Relaxed structures from a DFT study of interstitial Ar in HfZrO4 (P21)

They can include metastable forms and reference structures, such as a clean host or a free molecule. Learned potentials proposed many of the starting structures, and made any amorphous part.

A periodic cell (ArHf16O64Zr16), relaxed in r2SCAN with forces of up to 0.16 eV/Å left:
97
Lattice="-0.0046 0 10.5321 10.0993 0 5.2652 -0.0023 10.1551 5.266" pbc="T T T"
O 2.161 0.672 1.953
Zr 1.192 2.631 2.395
Zr 3.9 0.059 2.796
O 3.004 2.812 3.413
O 0.217 1.337 3.862
O 5.292 1.25 3.906
O 0.252 6.465 3.862
O 0.189 3.876 4.077
O 7.909 0.768 4.569
O 2.843 5.823 4.571
O 2.958 0.58 4.654
Hf 3.879 2.399 5.248
Hf 1.179 0.058 5.417
Hf 1.149 5.134 5.449
Hf 6.255 0.011 5.467
O 2.217 3.332 5.94
O 7.221 3.267 5.962
O 2.215 8.361 5.97
O 4.893 6.361 6.381
O 4.921 1.255 6.546
O 9.927 1.307 6.472
O 4.894 3.823 6.714
O 7.294 5.822 7.146
O 2.199 0.811 7.164
O 7.265 0.766 7.196
O 2.156 5.812 7.202
Zr 1.19 2.591 7.732
Zr 6.274 7.648 7.685
Zr 1.196 7.67 7.736
Zr 6.286 2.588 7.758
Zr 3.866 5.09 8.027
Zr 9.014 5.151 8.047
Zr 3.88 0.033 8.085
Zr 8.956 0.037 8.053
O 2.921 3.267 8.58
O 7.944 3.353 8.647
O 2.939 8.325 8.566
O 7.98 8.352 8.58
O 5.193 6.377 8.943
O 0.202 1.328 9.129
O 5.274 1.285 9.15
O 0.209 6.383 9.13
O 0.2 3.84 9.308
O 5.263 3.835 9.333
O 0.214 8.932 9.323
O 5.33 8.905 9.296
O 2.927 0.759 9.842
O 7.923 0.767 9.827
O 7.962 5.897 9.797
O 2.875 5.806 9.947
Hf 3.903 2.55 10.34
Hf 3.946 7.695 10.254
Hf 8.952 2.566 10.353
Hf 8.938 7.693 10.38
Hf 6.344 5.057 10.619
Hf 6.228 0.014 10.672
Hf 1.242 0.069 10.718
Hf 1.193 4.969 10.702
O 2.078 2.992 11.024
O 2.138 8.464 11.219
O 7.263 3.244 11.256
O 7.332 8.461 11.265
O 5.309 6.57 11.357
O 4.862 1.318 11.744
O 9.91 6.406 11.733
O 9.907 1.339 11.754
O 0.011 6.43 11.759
O 9.93 3.859 11.925
O 4.861 8.904 11.938
O 9.964 8.937 11.927
O 4.85 3.898 11.971
O 7.174 0.719 12.443
O 7.285 5.744 12.454
Ar 3.203 6.734 12.492
O 1.88 4.679 12.691
Zr 6.246 2.551 13.01
Zr 6.274 7.563 12.969
Zr 1.003 7.904 13.058
Zr 8.875 0.116 13.349
Zr 8.962 5.122 13.336
Zr 3.767 4.66 13.587
O 7.936 3.266 13.887
O 7.987 8.319 13.854
O 2.718 8.558 14.004
O 5.236 6.26 14.317
O 5.232 8.863 14.571
O 0.132 9.016 14.615
O 5.223 3.706 14.722
O 7.943 5.837 15.112
Hf 8.917 2.564 15.634
Hf 3.882 7.632 15.625
Hf 8.958 7.633 15.6
Hf 6.255 5.089 15.954
O 7.257 8.373 16.444
O 9.759 3.832 17.111
O 4.87 8.916 17.175
O 9.83 9.005 17.17

A periodic cell (ArHf32O128Zr32, charge +4), relaxed in r2SCAN with forces of up to 0.11 eV/Å left:
193
Lattice="10.1016 -10.1551 -0.0009 -10.1016 -10.1551 0.0009 -10.097 0 -10.5312" pbc="T T T"
Hf -18.99 -10.283 -10.457
Hf -8.816 -15.253 -10.39
Hf -14.16 -15.01 -10.432
Hf -8.939 -10.171 -10.38
Hf -3.975 -10.181 -10.411
Hf -13.978 -10.141 -10.373
Hf -13.979 -5.098 -10.351
Hf -8.935 -5.082 -10.374
O -7.946 -1.889 -9.866
O -12.962 -11.948 -9.828
O -7.894 -11.943 -9.837
O -2.857 -11.94 -9.83
O -12.96 -6.9 -9.823
O -7.835 -6.846 -9.813
O -7.982 -17.067 -9.736
Ar -11.672 -16.303 -9.711
O -2.905 -8.275 -9.65
O -10.212 -19.007 -9.401
O -10.319 -8.908 -9.357
O -10.294 -14.077 -9.318
O -5.227 -13.944 -9.341
O -15.375 -8.876 -9.318
O -5.332 -8.887 -9.253
O -10.3 -3.815 -9.32
O -5.342 -3.748 -9.322
O -15.347 -11.411 -9.156
O -5.226 -11.41 -9.163
O -5.249 -16.496 -9.122
O -10.295 -11.473 -9.144
O -0.168 -11.43 -9.138
O -10.27 -6.361 -9.14
O -4.997 -6.302 -9.123
O -7.873 -19.827 -8.709
O -7.884 -14.475 -8.668
O -2.864 -9.377 -8.674
O -2.889 -14.523 -8.603
O -13.066 -14.447 -8.629
O -13.028 -9.475 -8.602
O -7.988 -9.467 -8.628
O -7.964 -4.392 -8.598
Zr -8.906 -12.709 -8.087
Zr -3.857 -12.693 -8.074
Zr -13.984 -12.647 -8.054
Zr -13.963 -7.606 -8.059
Zr -8.929 -7.621 -8.071
Zr -8.904 -2.569 -8.061
Zr -8.572 -18.125 -7.913
Zr -4.006 -7.605 -7.852
O -9.872 -16.426 -7.777
Zr -11.285 -10.157 -7.758
Zr -6.201 -15.178 -7.737
Zr -16.242 -10.196 -7.724
Zr -6.291 -10.167 -7.75
Zr -1.059 -10.219 -7.709
Zr -11.283 -5.085 -7.738
Zr -6.274 -5.078 -7.716
Zr -11.454 -15.011 -7.525
O -7.146 -16.979 -7.152
O -12.241 -12.046 -7.173
O -7.215 -11.998 -7.197
O -2.155 -11.929 -7.188
O -12.262 -6.903 -7.186
O -7.196 -6.929 -7.202
O -2.271 -6.786 -7.154
O -7.194 -1.83 -7.185
O -4.851 -13.95 -6.666
O -9.936 -8.884 -6.715
O 0.118 -8.88 -6.662
O -9.927 -3.8 -6.656
O -4.891 -3.819 -6.672
O -9.912 -13.938 -6.601
O -14.995 -8.877 -6.633
O -4.916 -8.911 -6.624
O -4.818 -16.488 -6.454
O -14.938 -11.423 -6.458
O -9.902 -11.403 -6.487
O -4.855 -11.418 -6.486
O 0.212 -11.411 -6.478
O -9.907 -6.346 -6.453
O -4.939 -6.355 -6.398
O 0.111 -6.343 -6.314
O 2.68 -9.221 -6.165
O -2.288 -9.389 -6.074
O -7.245 -14.469 -5.972
O -2.201 -14.465 -5.972
O -12.323 -9.41 -5.999
O -7.273 -9.401 -6.003
O -7.281 -4.334 -5.975
O -2.274 -4.226 -5.859
Hf -6.203 -17.708 -5.421
Hf -6.209 -12.686 -5.432
Hf -1.175 -12.708 -5.427
Hf -11.224 -12.631 -5.397
Hf -1.302 -7.697 -5.383
Hf -11.279 -7.638 -5.448
Hf -6.291 -7.644 -5.386
Hf -6.245 -2.55 -5.442
Hf -3.861 -15.214 -5.095
Hf -8.907 -10.162 -5.125
Hf -3.905 -10.18 -5.081
Hf 1.169 -10.151 -5.067
Hf -13.99 -10.112 -5.089
Hf -8.963 -5.071 -5.086
Hf -3.947 -5.089 -5.055
Hf -8.877 -15.158 -5.025
O -7.863 -11.957 -4.551
O -2.84 -11.949 -4.558
O 2.214 -11.908 -4.562
O -7.927 -6.85 -4.551
O -2.91 -6.879 -4.561
O 2.211 -6.814 -4.552
O -2.829 -17.01 -4.521
O -2.709 -1.614 -4.447
O -5.239 -13.958 -4.06
O -10.302 -8.936 -4.143
O -5.241 -8.887 -4.054
O -0.212 -8.894 -4.076
O 4.808 -8.875 -4.067
O -5.276 -3.808 -4.065
O -0.223 -13.975 -4.044
O -0.211 -3.806 -4.029
O -5.241 -16.487 -3.867
O -10.182 -11.477 -3.906
O -5.215 -11.421 -3.86
O -0.172 -11.431 -3.874
O 4.89 -11.429 -3.892
O -0.199 -6.35 -3.899
O -0.204 -16.527 -3.821
O -5.266 -6.355 -3.828
O -2.92 -19.515 -3.372
O -7.888 -9.395 -3.411
O -2.864 -9.419 -3.39
O 2.174 -9.415 -3.399
O -7.936 -14.508 -3.326
O -2.887 -14.539 -3.327
O 2.151 -14.511 -3.35
O -2.954 -4.421 -3.325
Zr -3.913 -17.741 -2.825
Zr -8.91 -12.708 -2.757
Zr -3.84 -12.679 -2.804
Zr 1.165 -12.706 -2.789
Zr -8.905 -7.635 -2.825
Zr -3.879 -7.611 -2.767
Zr 1.167 -7.594 -2.808
Zr -3.913 -2.587 -2.803
Zr -11.427 -10.403 -2.695
Zr -6.257 -15.242 -2.469
Zr -1.189 -10.16 -2.463
Zr 3.846 -10.16 -2.492
Zr -6.223 -10.13 -2.487
Zr -6.248 -5.079 -2.474
Zr -1.2 -5.072 -2.465
Zr -1.203 -15.276 -2.442
O -2.136 -2.065 -1.987
O -2.153 -11.965 -1.913
O 2.888 -11.988 -1.933
O -7.246 -11.91 -1.9
O -7.257 -6.864 -1.873
O -2.16 -6.919 -1.934
O 2.906 -6.925 -1.929
O -2.258 -17.122 -1.765
O -9.931 -9.104 -1.612
O 0.154 -14.04 -1.392
O -4.935 -13.914 -1.414
O -4.897 -8.867 -1.387
O 0.186 -8.91 -1.424
O 5.243 -8.888 -1.395
O 0.188 -3.866 -1.391
O -4.897 -3.812 -1.399
O -4.85 -16.464 -1.153
O 0.196 -11.467 -1.205
O -4.853 -11.404 -1.218
O 5.243 -11.431 -1.234
O 0.205 -6.375 -1.215
O -4.879 -6.346 -1.187
O 0.159 -1.371 -1.226
O 0.2 -16.653 -1.145
O 7.935 -9.824 -0.858
O 2.835 -14.47 -0.714
O -2.328 -14.401 -0.748
O -7.296 -9.373 -0.741
O -2.22 -9.405 -0.723
O 2.852 -9.423 -0.722
O -2.196 -4.403 -0.679
O 2.841 -4.327 -0.717
Hf -1.128 -18.297 -0.505
Hf -1.186 -12.715 -0.163
Hf 3.874 -12.684 -0.164
Hf -6.26 -12.648 -0.203
Hf -6.245 -7.606 -0.162
Hf -1.181 -7.622 -0.18
Hf 3.868 -7.64 -0.166
Hf -1.204 -2.587 -0.164

A periodic cell (ArHf16O64Zr16, charge +4), relaxed in r2SCAN with forces of up to 0.79 eV/Å left:
97
Lattice="-0.0046 0 10.5321 10.0993 0 5.2652 -0.0023 10.1551 5.266" pbc="T T T"
O 2.168 0.694 1.931
Zr 1.195 2.51 2.495
Zr 3.884 0.031 2.798
O 2.946 3.172 3.37
O 0.202 1.246 3.887
O 5.263 1.246 3.903
O 0.251 6.353 3.963
O 0.19 3.787 4.086
O 2.878 0.692 4.598
O 7.911 0.728 4.612
O 2.904 5.757 4.635
Hf 3.897 2.506 5.128
Hf 1.178 5.054 5.478
O 2.238 3.274 5.993
O 2.181 8.323 5.984
O 7.304 3.263 6.053
O 4.863 1.272 6.494
O 9.914 1.256 6.521
O 4.875 6.326 6.456
O 4.902 3.793 6.628
O 7.194 0.638 7.213
O 2.152 0.657 7.194
O 2.096 5.779 7.229
O 7.28 5.83 7.181
Zr 6.211 2.47 7.692
Zr 1.164 7.65 7.736
Zr 6.269 7.678 7.699
Zr 1.228 2.44 7.756
Zr 3.8 4.999 7.983
Zr 3.84 0.037 8.109
Zr 9.01 5.117 8.095
O 2.859 3.206 8.632
O 2.869 8.349 8.605
O 7.951 8.32 8.685
O 7.723 3.481 8.82
O 5.353 6.148 8.882
O 0.179 1.247 9.169
O 5.246 1.232 9.176
O 5.128 3.655 9.185
O 0.369 6.357 9.297
O 5.264 8.835 9.315
O 0.172 8.869 9.339
O 0.344 3.759 9.445
O 7.907 0.774 9.815
O 2.829 0.749 9.857
O 2.989 5.806 9.868
O 7.979 5.851 9.887
Hf 6.466 4.59 10.242
Hf 3.778 7.691 10.29
Hf 3.848 2.502 10.397
Hf 9.025 2.464 10.401
Hf 8.971 7.629 10.393
Hf 1.182 10.118 10.703
Hf 6.212 10.139 10.691
Hf 6.238 0.06 10.751
Hf 1.301 5.095 10.83
O 5.529 6.546 10.944
O 7.35 3.121 11.317
O 2.268 3.306 11.329
O 2.178 8.331 11.259
O 7.264 8.328 11.356
O 9.918 1.224 11.751
O 4.865 1.315 11.79
O 5.02 3.91 11.854
O 9.839 6.316 11.869
O 9.899 8.877 11.935
O 4.847 8.963 11.941
O 9.984 3.761 11.993
O 4.552 6.495 11.98
O 7.203 0.665 12.508
Ar 7.133 5.559 12.588
O 2.196 5.772 12.555
Zr 6.28 2.517 13.065
Zr 1.202 7.646 13.06
Zr 6.126 7.909 13.172
Zr 3.863 4.958 13.431
Zr 8.924 10.137 13.36
Zr 9.33 4.965 13.575
O 8.026 3.254 13.94
O 2.939 8.309 13.903
O 7.924 8.306 13.938
O 5.301 6.368 14.397
O 5.306 3.793 14.608
O 0.222 8.882 14.61
O 5.224 8.938 14.664
O 8.009 5.769 15.107
Hf 8.94 2.497 15.685
Hf 3.861 7.601 15.674
Hf 8.97 7.6 15.701
Hf 6.274 5.061 16.003
Hf 1.163 10.15 15.994
O 7.272 8.373 16.507
O 9.952 6.344 17.09
O 4.856 8.899 17.199
O 9.918 8.865 17.228
O 9.941 3.795 17.259
Zr 8.926 10.138 18.631

A periodic cell (ArHf16O64Zr16, charge -2), relaxed in r2SCAN with forces of up to 0.54 eV/Å left:
97
Lattice="-0.0046 0 10.5321 10.0993 0 5.2652 -0.0023 10.1551 5.266" pbc="T T T"
O 2.126 0.689 1.938
Zr 1.139 2.569 2.488
Zr 3.901 0.055 2.796
O 2.837 3.226 3.322
O 0.186 1.295 3.857
O 5.259 1.36 3.864
O 0.183 6.38 3.856
O 0.166 3.837 4.097
O 2.844 0.73 4.542
O 8.05 0.455 4.775
Hf 3.821 2.531 5.14
Hf 1.162 0.029 5.42
Hf 6.201 0.047 5.425
Hf 1.191 5.106 5.405
O 7.244 3.245 5.839
O 2.212 8.377 5.929
O 2.196 3.336 5.989
O 4.846 1.321 6.482
O 9.907 1.31 6.471
O 4.829 6.386 6.483
O 4.933 3.856 6.841
O 2.177 0.782 7.149
O 7.171 0.707 7.234
O 2.179 5.826 7.198
O 7.194 5.765 7.236
Zr 1.13 2.59 7.75
Zr 1.268 7.722 7.693
Zr 6.255 7.754 7.703
Zr 6.23 2.563 7.761
Zr 8.941 0.017 8.026
Zr 3.854 0.066 8.057
Zr 3.879 5.143 8.102
Zr 8.934 5.114 8.089
O 7.945 3.2 8.61
O 2.838 3.308 8.644
O 8.031 8.216 8.57
O 2.949 8.331 8.608
O 5.218 1.337 9.112
O 0.294 6.431 9.127
O 5.248 6.431 9.132
O 0.351 1.282 9.212
O 0.253 8.928 9.28
O 5.25 8.945 9.31
O 5.254 3.868 9.406
O 8.028 0.553 9.847
O 2.887 0.75 9.821
O 7.918 5.855 9.811
O 2.868 5.829 9.884
Hf 8.887 7.678 10.344
Hf 8.791 2.449 10.39
Hf 3.878 2.587 10.375
Hf 3.889 7.647 10.372
Hf 1.208 0.031 10.692
Hf 1.154 5.079 10.723
Hf 6.251 5.165 10.718
O 2.159 3.286 11.213
O 2.187 8.371 11.222
O 7.183 8.394 11.183
O 7.415 3.6 11.291
O 4.713 1.183 11.698
O 9.942 1.31 11.719
O 10.001 6.45 11.69
O 4.871 6.372 11.771
O 4.833 8.942 11.882
O 9.932 8.926 11.9
O 4.882 3.765 11.961
O 9.959 3.924 11.996
O 7.393 6.098 12.339
O 2.133 5.779 12.467
O 6.947 0.028 12.625
Zr 6.379 2.136 12.585
Zr 1.165 7.656 12.998
Zr 6.238 7.716 12.977
Zr 9.098 5.356 13.235
Zr 8.89 0.059 13.377
Zr 3.855 5.05 13.357
O 8.238 2.099 13.562
Ar 6.924 4.161 13.821
O 8.001 8.334 13.825
O 2.88 8.384 13.846
O 5.277 6.404 14.382
O 5.241 8.948 14.519
O 10.088 3.873 14.588
O 0.203 8.924 14.569
O 4.807 4.074 14.967
O 2.795 5.93 15.058
O 7.999 5.898 15.124
Hf 8.915 2.409 15.586
Hf 3.899 7.657 15.583
Hf 8.94 7.669 15.616
Hf 6.252 10.14 15.947
Hf 6.206 5.175 16.066
O 7.173 8.175 16.378
O 9.913 6.387 16.997
O 4.787 8.869 17.128
O 9.906 3.84 17.22
O 9.894 8.939 17.177

A periodic cell (ArHf16O64Zr16, charge -4), relaxed in r2SCAN with forces of up to 0.35 eV/Å left:
97
Lattice="-0.0046 0 10.5321 10.0993 0 5.2652 -0.0023 10.1551 5.266" pbc="T T T"
O 2.151 0.564 2.022
Zr 1.286 2.501 2.42
O 2.939 3.23 3.329
O 5.318 1.258 3.929
O 0.223 6.446 3.931
O 0.158 3.927 4.047
O 0.534 1.485 4.082
O 2.968 0.666 4.606
O 2.871 5.771 4.582
O 7.949 0.731 4.674
Hf 3.874 2.536 5.102
Hf 1.155 0.062 5.397
Hf 6.18 0.029 5.489
Hf 1.16 5.124 5.457
O 2.199 3.302 5.943
O 7.223 3.19 5.987
O 2.224 8.27 6.015
O 4.708 1.315 6.508
O 4.816 6.304 6.54
O 4.861 3.799 6.714
O 2.12 0.693 7.202
O 2.133 5.761 7.23
O 6.799 0.609 7.293
O 7.159 5.722 7.281
Ar 8.942 1.629 7.423
Zr 1.161 2.582 7.703
Zr 6.18 2.539 7.807
Zr 6.2 7.582 7.795
Zr 1.152 7.692 7.789
Zr 3.89 0.005 8.066
Zr 3.821 5.073 8.117
Zr 8.936 5.175 8.116
Zr 3.937 10.146 8.085
O 2.875 3.21 8.618
O 2.922 8.258 8.624
O 7.932 8.328 8.64
O 7.79 3.505 8.726
O 0.019 1.353 8.868
O 5.221 1.244 9.203
O 5.235 6.31 9.17
O 0.249 3.872 9.3
O 0.335 6.361 9.257
O 0.185 8.928 9.301
O 5.185 3.788 9.381
O 5.269 8.853 9.371
O 7.928 0.907 9.706
O 2.885 0.742 9.827
O 2.888 5.797 9.876
O 7.917 5.946 9.921
Hf 8.974 2.572 10.324
Hf 3.907 2.507 10.416
Hf 3.876 7.607 10.403
Hf 8.968 7.724 10.391
Hf 6.272 5.032 10.702
Hf 1.185 5.115 10.77
O 0.57 1.688 11.105
O 7.254 3.203 11.232
O 2.176 8.339 11.226
O 2.383 3.477 11.317
O 7.351 8.467 11.385
O 9.841 1.289 11.687
O 4.86 6.336 11.741
O 9.934 6.415 11.757
O 4.697 1.339 11.904
O 9.903 3.879 11.927
O 4.819 8.876 11.922
O 9.959 8.979 11.885
O 4.94 3.821 11.964
O 7.158 0.61 12.377
O 7.109 5.569 12.489
O 2.19 5.874 12.505
Zr 6.235 2.512 12.961
Zr 1.168 7.7 12.987
Zr 6.262 7.563 13.107
Zr 8.873 0.025 13.268
Zr 3.896 5.068 13.319
Zr 8.902 5.213 13.37
Zr 8.384 9.524 13.43
O 8.323 7.396 13.628
O 7.961 3.226 13.836
O 2.831 8.351 13.938
O 5.259 6.282 14.491
O 5.249 3.783 14.625
O 5.117 8.808 14.623
O 0.194 8.972 14.554
O 8.013 5.559 15.269
Hf 8.971 2.597 15.498
Hf 8.927 7.569 15.601
Hf 3.879 7.556 15.683
Hf 6.49 9.847 15.764
Hf 1.286 10.084 15.937
Hf 6.242 5.011 16.047
O 7.173 8.031 16.538
O 9.91 6.406 17.102
O 9.942 3.896 17.223
O 4.883 8.847 17.221
O 9.883 8.935 17.174

A periodic cell (ArHf32O128Zr32, charge -4), relaxed in r2SCAN with forces of up to 0.30 eV/Å left:
193
Lattice="10.1016 -10.1551 -0.0009 -10.1016 -10.1551 0.0009 -10.097 0 -10.5312" pbc="T T T"
Hf -13.939 -15.237 -10.398
Hf -8.946 -15.202 -10.378
Hf -19.057 -10.105 -10.402
Hf -13.985 -10.113 -10.367
Hf -8.929 -10.12 -10.398
Hf -8.92 -5.053 -10.37
Hf -13.987 -5.091 -10.333
O -7.896 -16.998 -9.856
O -7.9 -6.871 -9.867
O -2.937 -12.299 -9.842
O -7.928 -11.952 -9.842
O -12.924 -11.882 -9.802
O -13.005 -6.954 -9.849
O -2.804 -6.836 -9.805
O -7.896 -1.818 -9.845
O -10.299 -8.866 -9.47
O -5.205 -3.782 -9.355
O -5.294 -13.977 -9.291
O -10.307 -13.922 -9.334
O -15.349 -8.856 -9.312
O -0.254 -8.842 -9.279
O -10.283 -3.783 -9.27
O -10.287 -11.401 -9.152
O -0.178 -11.384 -9.151
O -5.345 -8.815 -9.244
O -10.298 -6.323 -9.166
O -10.261 -16.451 -9.133
O -5.252 -16.497 -9.131
O -15.337 -11.398 -9.137
O -5.225 -11.446 -9.137
O -5.191 -6.308 -9.138
O -2.895 -9.54 -8.712
O -7.954 -19.564 -8.632
O -12.981 -14.49 -8.612
O -7.958 -14.5 -8.616
O -7.967 -9.473 -8.618
O -13.037 -9.421 -8.582
O -7.925 -4.352 -8.621
O -2.962 -14.637 -8.531
Zr -8.936 -17.735 -8.083
Zr -13.978 -12.664 -8.073
Zr -8.914 -12.653 -8.077
Zr -13.983 -7.568 -8.059
Zr -8.905 -7.592 -8.13
Zr -3.86 -7.648 -8.144
Zr -8.922 -2.493 -8.086
Zr -3.893 -12.71 -8.039
Zr -11.329 -10.151 -7.817
Zr -6.17 -10.116 -7.798
Zr -1.182 -10.117 -7.756
Zr -6.22 -5.057 -7.753
Zr -11.291 -15.19 -7.727
Zr -6.251 -15.207 -7.739
Zr -16.353 -10.12 -7.746
Zr -11.262 -5.016 -7.75
O -7.222 -17.045 -7.222
O -12.275 -11.973 -7.155
O -7.218 -11.973 -7.178
O -2.146 -11.999 -7.232
O -12.247 -6.868 -7.224
O -7.201 -6.898 -7.211
O -2.15 -6.894 -7.213
O -7.207 -1.788 -7.207
O -10.087 -8.811 -6.978
O -9.92 -13.911 -6.667
O -14.988 -8.858 -6.668
O -4.793 -8.88 -6.664
O 0.189 -8.836 -6.671
O -4.864 -3.788 -6.69
O -9.907 -3.748 -6.657
O -4.878 -13.963 -6.648
O -9.904 -16.45 -6.481
O -4.864 -16.476 -6.473
O -14.951 -11.414 -6.484
O -9.886 -11.366 -6.529
O -4.853 -11.405 -6.474
O 0.198 -11.373 -6.491
O -9.852 -6.276 -6.525
O -4.856 -6.333 -6.494
O -7.252 -14.489 -5.971
O -2.181 -14.468 -5.969
O -7.173 -9.383 -6.014
O -2.185 -9.416 -5.993
O 2.825 -9.379 -6.004
O -7.249 -4.287 -6.005
O -12.274 -9.389 -5.882
O -2.192 -4.298 -5.936
Hf -11.212 -7.579 -5.576
Hf -6.253 -17.726 -5.454
Hf -1.165 -12.65 -5.461
Hf -6.189 -7.576 -5.461
Hf -1.173 -7.576 -5.46
Hf -6.189 -12.695 -5.441
Hf -11.242 -12.601 -5.424
Hf -6.222 -2.51 -5.44
Hf -8.786 -10.217 -5.175
Hf -8.945 -15.185 -5.087
Hf -3.842 -15.236 -5.087
Hf -14.035 -10.112 -5.077
Hf -3.879 -10.12 -5.109
Hf 1.163 -10.105 -5.104
Hf -3.876 -5.08 -5.109
Hf -8.908 -5.02 -5.086
O -9.529 -8.47 -4.718
O -2.833 -17.007 -4.585
O -2.848 -11.929 -4.598
O 2.177 -11.921 -4.604
O -2.885 -6.944 -4.636
O 2.169 -6.851 -4.593
O -7.841 -11.997 -4.538
O -7.721 -6.662 -4.527
O -2.757 -1.685 -4.445
O -10.271 -13.892 -4.078
O -5.241 -13.949 -4.069
O -0.19 -13.883 -4.074
O -5.26 -8.865 -4.068
O -0.214 -8.827 -4.09
O 4.689 -8.826 -4.093
O -5.272 -3.802 -4.096
O -5.235 -16.468 -3.864
O -0.139 -16.398 -3.876
O -5.211 -11.41 -3.872
O -0.207 -11.358 -3.896
O 4.82 -11.412 -3.916
O -10.235 -11.32 -3.945
O -5.198 -6.338 -3.87
O -0.217 -6.268 -3.885
O -2.875 -14.454 -3.381
O -2.907 -9.443 -3.362
O -3.3 -19.672 -3.277
O -7.955 -14.524 -3.336
O 2.169 -14.434 -3.339
O -7.908 -9.528 -3.283
O 2.113 -9.452 -3.344
O -3.016 -4.592 -3.324
Ar -11.264 -8.494 -3.115
Zr -8.82 -7.633 -2.862
Zr -3.936 -17.747 -2.769
Zr -3.856 -12.671 -2.813
Zr -8.954 -12.609 -2.786
Zr 1.17 -12.618 -2.823
Zr -3.849 -7.573 -2.812
Zr 1.154 -7.553 -2.812
Zr -3.85 -2.563 -2.711
Zr -6.259 -15.205 -2.46
Zr -1.171 -15.153 -2.474
Zr -1.194 -10.094 -2.485
Zr 3.872 -10.14 -2.489
Zr -6.226 -5.064 -2.503
Zr -6.193 -10.156 -2.441
Zr -1.215 -4.944 -2.445
Zr -1.712 -0.614 -2.388
O -1.789 -2.746 -2.196
O -2.129 -6.941 -1.977
O 2.878 -6.901 -1.959
O -7.177 -12.025 -1.929
O 2.844 -11.976 -1.921
O -2.153 -11.947 -1.944
O -7.163 -6.926 -1.946
O -2.331 -16.784 -1.835
O 0.162 -8.836 -1.456
O -4.849 -13.956 -1.428
O 0.191 -13.886 -1.399
O -4.826 -8.869 -1.403
O 5.173 -8.874 -1.391
O -9.914 -11.383 -1.251
O -4.868 -3.845 -1.339
O 0.331 -3.803 -1.322
O -4.91 -16.488 -1.179
O 0.142 -16.4 -1.238
O 5.11 -11.473 -1.194
O -4.82 -11.422 -1.192
O 0.181 -11.362 -1.226
O -9.576 -8.675 -1.163
O -4.856 -6.351 -1.196
O 0.206 -6.311 -1.236
O 7.912 -9.22 -0.836
O 2.839 -14.515 -0.719
O -2.209 -14.366 -0.694
O -2.205 -9.413 -0.706
O 2.81 -9.387 -0.727
O 2.906 -4.363 -0.67
O -7.128 -9.499 -0.643
O -2.1 -4.59 -0.554
Hf -1.135 -17.743 -0.213
Hf -6.225 -12.688 -0.175
Hf 3.841 -12.711 -0.15
Hf -1.173 -12.634 -0.183
Hf -6.23 -7.623 -0.172
Hf -1.185 -7.556 -0.213
Hf 3.89 -7.642 -0.167
Hf -1.17 -2.586 -0.22
Hf 6.494 -10.457 -0.04

A periodic cell (ArHf16O64Zr16, charge -4), relaxed in r2SCAN with forces of up to 0.29 eV/Å left:
97
Lattice="-0.0046 0 10.5321 10.0993 0 5.2652 -0.0023 10.1551 5.266" pbc="T T T"
O 2.146 0.655 1.927
Zr 1.197 2.474 2.529
Zr 3.89 0.055 2.821
O 2.896 3.18 3.37
O 0.236 1.198 3.925
O 5.232 1.343 3.899
O 0.299 6.386 3.995
O 0.203 3.746 4.085
O 8.009 0.496 4.572
O 2.875 0.731 4.592
O 2.843 5.71 4.632
Hf 3.92 2.623 5.129
Hf 1.105 5.055 5.438
Hf 6.237 0.123 5.46
O 6.919 2.323 5.75
O 2.194 3.233 5.978
O 2.136 8.339 5.957
O 9.877 1.18 6.539
O 4.722 1.293 6.566
O 4.91 3.866 6.606
O 4.434 6.583 6.71
O 7.157 5.944 7.021
O 2.134 0.695 7.212
O 2.02 5.696 7.23
O 7.075 0.373 7.348
Zr 6.239 2.476 7.726
Zr 1.179 7.602 7.737
Zr 6.18 7.627 7.679
Zr 1.193 2.53 7.759
Zr 8.654 4.738 7.847
Zr 3.881 5.13 8.016
Zr 3.856 0.045 8.125
O 8.083 2.847 8.582
O 2.919 3.22 8.594
O 7.931 8.234 8.578
O 2.874 8.365 8.594
O 0.169 1.258 9.134
O 5.288 6.362 9.081
O 5.222 1.302 9.246
O 0.302 6.37 9.155
O 0.239 3.791 9.311
O 5.268 3.846 9.303
O 5.247 8.962 9.326
O 0.188 8.863 9.37
O 7.935 5.708 9.752
O 2.874 5.808 9.821
O 7.948 0.647 9.916
O 2.805 0.825 9.879
Hf 8.908 7.553 10.304
Hf 3.892 7.651 10.323
Hf 8.971 2.472 10.401
Hf 3.893 2.595 10.353
Hf 6.259 5.089 10.632
Hf 6.197 0.061 10.744
Hf 1.161 5.069 10.693
Hf 1.224 10.125 10.738
O 7.276 3.262 11.228
O 2.211 8.314 11.235
O 7.191 8.275 11.157
O 2.286 3.331 11.292
O 4.948 6.368 11.498
O 9.914 1.216 11.76
O 4.817 1.354 11.802
O 9.813 6.319 11.774
O 4.894 3.857 11.872
O 4.793 8.938 11.883
O 9.896 3.751 11.96
O 9.89 8.837 11.96
O 2.111 5.791 12.441
O 7.188 0.82 12.517
O 7.138 5.752 12.541
Zr 6.179 7.683 12.854
Zr 6.209 2.643 13.012
Zr 1.127 7.571 13.05
Zr 3.786 5.033 13.21
Zr 8.954 5.104 13.363
Zr 8.886 10.086 13.401
O 4.418 6.813 13.711
O 7.958 8.196 13.888
O 7.852 3.321 14.045
O 2.65 8.567 13.974
O 5.232 3.922 14.534
O 0.101 8.889 14.622
O 5.199 8.96 14.612
O 8.255 5.683 15.154
Ar 6.114 6.656 15.323
Hf 3.724 7.569 15.559
Hf 8.934 2.464 15.715
Hf 8.972 7.596 15.681
Hf 1.136 10.121 15.95
Hf 6.773 4.423 16.099
O 7.375 8.553 16.564
O 9.907 6.301 17.023
O 10.067 3.684 17.199
O 9.965 8.841 17.233
O 4.908 8.999 17.196
Zr 8.86 10.096 18.578
